Computed values

| Crystal | Space group | System | Method | Remark | Result |
|---|---|---|---|---|---|
| cubic diamond (carbon) | - | Li on a lattice site (Li_C), neutral, 3 unpaired electrons, 1e20 defects/cm³ | r²SCAN + T-matrix and Boltzmann transport | this method missed its lab check; leaves out scattering by the defect's spin or reorientation; rough, as an atom is too loosely held to be harmonic | κL (300 K, boundary MFP 20 nm) 63.2 W/m·K; κL (300 K, boundary MFP 100 nm) 175 W/m·K; κL (300 K, boundary MFP 1000 nm) 357 W/m·K |
| β-trisilicon tetranitride | P63/m | Au replacing Si (Au_Si), charge -3, Au relaxed off the site, no free-carrier scattering, 1e20 defects/cm³ | PBEsol (partly with r²SCAN force constants) + T-matrix and Boltzmann transport | the same calculation in r2SCAN missed its lab check on dopants that give free carriers; the defect's scattering is probably a little low; this method makes the pure crystal's conductivity far too high | in-plane (⊥ c) lattice thermal conductivity at 300 K 27.1 W/m·K; κph(300 K) along c 49.6 W/m·K |
| w-aluminium nitride | - | S replacing N (S_N), charge +1, no free-carrier scattering, 1e20 defects/cm³, averaged over directions | PBEsol (partly with r²SCAN force constants) + T-matrix and Boltzmann transport | the same calculation in r2SCAN missed its lab check on dopants that give free carriers | LTC at 300 K with the defect modelled solely by its mass difference ΔM 261 W/m·K |
| 4H-carborundum | - | Pb replacing C (Pb_C), 4H polytype, hexagonal (h) C site, neutral, averaged over directions | PBEsol (partly with r²SCAN force constants) + T-matrix and Boltzmann transport | the same calculation in r2SCAN missed its lab check; from a small supercell, whose images affect the defect strongly | lattice thermal conductivity at 300 K for a defect concentration of 1 × 10¹⁷ cm⁻³ 421 W/m·K; phonon heat conductivity for 1 × 10¹⁸ defects per cubic centimetre at 300 K 394 W/m·K; phononic thermal conductivity at 300 K with 1 × 10¹⁹ defects per cubic centimetre 287 W/m·K; κph (T = 300 K, N_def = 1 × 10²⁰ cm⁻³) 117 W/m·K |
| wurtzite gallium mononitride | P63mc | La replacing Ga (La_Ga), neutral, averaged over directions | PBEsol (partly with r²SCAN force constants) + T-matrix and Boltzmann transport | the same calculation in r2SCAN missed its lab check; from a small supercell, whose images affect the defect strongly | lattice thermal conductivity at 300 K for a defect concentration of 1 × 10¹⁷ cm⁻³ 223 W/m·K; phonon heat conductivity for 1 × 10¹⁸ defects per cubic centimetre at 300 K 213 W/m·K; phononic thermal conductivity at 300 K with 1 × 10¹⁹ defects per cubic centimetre 172 W/m·K; κph (T = 300 K, N_def = 1 × 10²⁰ cm⁻³) 87.5 W/m·K; 300 K lattice thermal conductivity at a defect density of 1E21 cm-3 27.0 W/m·K |
| cubic aluminum monophosphide | - | Si replacing Al (Si_Al), charge +1, no free-carrier scattering | r²SCAN + T-matrix and Boltzmann transport | this method missed its lab check on dopants that give free carriers; the defect's scattering is probably a little low | lattice thermal conductivity at 300 K for a defect concentration of 1 × 10¹⁷ cm⁻³ 106 W/m·K; phonon heat conductivity for 1 × 10¹⁸ defects per cubic centimetre at 300 K 106 W/m·K; phononic thermal conductivity at 300 K with 1 × 10¹⁹ defects per cubic centimetre 103 W/m·K; κph (T = 300 K, N_def = 1 × 10²⁰ cm⁻³) 89.3 W/m·K; 300 K lattice thermal conductivity at a defect density of 1E21 cm-3 54.3 W/m·K |
| sapphire (aluminium oxide) | - | As replacing O (As_O), charge -1, no free-carrier scattering, 1e20 defects/cm³ | r²SCAN + T-matrix and Boltzmann transport | this method missed its lab check on dopants that give free carriers; the defect's scattering is probably a little low | in-plane (⊥ c) lattice thermal conductivity at 300 K 25.0 W/m·K; κph(300 K) along c 25.4 W/m·K |
| ZnInGaO4 | R3m | interstitial Li, ordered model, charge +1, no free-carrier scattering, 1e20 defects/cm³, averaged over directions | PBEsol (partly with r²SCAN force constants) + T-matrix and Boltzmann transport | the same calculation in r2SCAN missed its lab check on dopants that give free carriers; the defect's scattering is probably a little low; the real, disordered material conducts heat much less well | κL (300 K, boundary MFP 20 nm) 4.88 W/m·K; κL (300 K, boundary MFP 100 nm) 8.35 W/m·K; κL (300 K, boundary MFP 1000 nm) 14.3 W/m·K |